Simulation summary

Formula; Symmetry; System; Method; Result
ordered Sn0.0625Ge0.9375; No. 156; neutral vacant Ge site (Vac_{Ge}) (site 1 of 15), 48-atom cell; DFT-r2SCAN; calculated HOMO-LUMO energy gap ΔEHL 0.000 eV
GaIn2Sb2As; No. 8; substitutional Al on the Ga site (Al_{Ga}), 1 in 6; DFT-HSE06; calculated HOMO-LUMO energy gap ΔEHL 0.000 eV
SrSi2; P4332; Bi substituting for Si, 1 in 16; DFT-r2SCAN; calculated HOMO-LUMO energy gap ΔEHL 0.000 eV
ordered ScGa0.5Al0.5O3; No. 8; substitutional N on the O site (N_{O}) (next to 1 Al, 1 Ga and 2 Sc), 1 in 24; HSE03; "calculated HOMO-LUMO energy gap ΔEHL 2.062 eV; total spin moment per cell 1 Bohr magnetons; maximum atom-resolved spin moment 0.562 Bohr magnetons"
ordered Sn0.375Si0.625; No. 25; -; vdW-DF; calculated HOMO-LUMO energy gap ΔEHL 0.059 eV
Si7P; R-3m; far pair; DFT-PBEsol; calculated HOMO-LUMO energy gap ΔEHL 0.000 eV
ordered Hg0.5Cd0.5S0.5Te0.5; No. 115; substitutional Ga on the Cd site (Ga_{Cd}), 25% Ga; PBE+D4; calculated HOMO-LUMO energy gap ΔEHL 0.000 eV
AlIn2Sb3; No. 156; substitutional Ge on the In site (Ge_{In}) (site 2 of 2), 25% Ge; WC; calculated HOMO-LUMO energy gap ΔEHL 0.000 eV
BiSbSeTe2; No. 8; neutral Bi self-interstitial (Bi_{i}), 30-atom cell; PBE+D3(BJ); calculated HOMO-LUMO energy gap ΔEHL 0.000 eV
Al3P2As; P3m1; neutral Cu interstitial, 24-atom cell; DFT-HSE06; calculated HOMO-LUMO energy gap ΔEHL 0.000 eV
open-framework Si (Si24); No. 63; substitutional C (C_{Si}) (site 3 of 3), 1 in 36; HSE06@PBE; calculated HOMO-LUMO energy gap ΔEHL 0.699 eV
PtCdF6; No. 148; neutral Cd on the Pt site (Cd_{Pt}), 32-atom cell; DFT (LDA); calculated HOMO-LUMO energy gap ΔEHL 0.000 eV
Ge3Si3N8; C2; O substituting for N (site 1 of 4), 12.5% O; DFT (LDA); calculated HOMO-LUMO energy gap ΔEHL 0.000 eV
SnSi2Ge3; No. 156; -; vdW-DF-cx; calculated HOMO-LUMO energy gap ΔEHL 0.000 eV
GaIn2As2Sb; No. 156; neutral Sb on the Ga site (Sb_{Ga}) (next to 3 As and 1 Sb), 36-atom cell; PBE+D3; calculated HOMO-LUMO energy gap ΔEHL 0.000 eV
AlN; -; neutral interstitial H atom (H_{i}), 48-atom cell; mBJ; calculated HOMO-LUMO energy gap ΔEHL 2.833 eV
Mg4S3Te; P3m1; Sb substituting for Te, 1 in 4; r²SCAN0; calculated HOMO-LUMO energy gap ΔEHL 0.000 eV
ordered In0.5Al0.5Bi; No. 115; -; DFT-PBE; calculated HOMO-LUMO energy gap ΔEHL 0.000 eV
AlBAs2; No. 24; neutral vacant Al site (Vac_{Al}) (site 2 of 2), 32-atom cell; DFT-PBEsol; "calculated HOMO-LUMO energy gap ΔEHL 0.000 eV; calculated widest gap in the density of states around EF 0.218 eV"
Ga7AlAs8; Pm; neutral As-on-Ga antisite (site 5 of 5), 32-atom cell; DFT-PBEsol; calculated HOMO-LUMO energy gap ΔEHL 0.117 eV
ordered Ga0.5Al0.5N; No. 8; neutral vacant Ga site (Vac_{Ga}) (site 2 of 3), 24-atom cell; DFT-PBE; calculated HOMO-LUMO energy gap ΔEHL 0.049 eV
shandite-type Sn2Co3S2; -; substitutional Sb on the Sn site (Sb_{Sn}) (8-fold site), 12.5% Sb; DFT-PBEsol; calculated HOMO-LUMO energy gap ΔEHL 0.000 eV
ordered In0.25Ga0.75Se; No. 156; substitutional Zn on the In site (Zn_{In}), 1 in 4; DFT (LDA); calculated HOMO-LUMO energy gap ΔEHL 0.000 eV
AlGaNP; No. 160; -; LAK; calculated HOMO-LUMO energy gap ΔEHL 0.000 eV